Computed values

Within phonons alone in r2SCAN, at 300 K, monoclinic Sn5Co2 (space group C2/c) is found to have an electron MFP at 300 K from r²SCAN of 4.5 nm. Nb2RuB2 (space group P4/mnc) was studied in phonons alone in r2SCAN, at 300 K, where its electron MFP at 300 K from r²SCAN equals 2.8 nm. Ti2InN (space group P63/mmc) was studied in phonons alone in r2SCAN, at 300 K, where its electron MFP at 300 K from r²SCAN equals 6.7 nm. Within phonons alone in r2SCAN, at 300 K, hexagonal GaHf2C (space group P63/mmc) is found to have an electron MFP at 300 K from r²SCAN of 9.8 nm. PtGe2 (space group Pnnm) was studied in phonons alone in r2SCAN, at 300 K, where its electron MFP at 300 K from r²SCAN equals 6.8 nm. L12 Al3Mg was studied in phonons alone in r2SCAN, at 300 K, where its electron MFP at 300 K from r²SCAN equals 19.3 nm. Within phonons alone in r2SCAN, at 300 K, tetragonal RhLu6N4 (space group I4/mmm) is found to have an electron MFP at 300 K from r²SCAN of 16.5 nm. hexagonal Zr4CN3 (space group P63/mmc) was studied in phonons alone in r2SCAN, at 300 K, where its electron MFP at 300 K from r²SCAN equals 6.1 nm. Within phonons alone in r2SCAN, at 300 K, Ti3Ag7C2 (space group P-3m1) is found to have an electron MFP at 300 K from r²SCAN of 20.8 nm. rhombohedral Hf6InN4 (space group R-3m) was studied in phonons alone in r2SCAN, at 300 K, where its electron MFP at 300 K from r²SCAN equals 6.3 nm. ScZr3N4 (space group Pm-3m) was studied in phonons alone in r2SCAN, at 300 K, where its electron MFP at 300 K from r²SCAN equals 6.7 nm. Within phonons alone in r2SCAN, at 300 K, tetragonal Zn4Cu9La (space group I4/mcm) is found to have an electron MFP at 300 K from r²SCAN of 5.6 nm.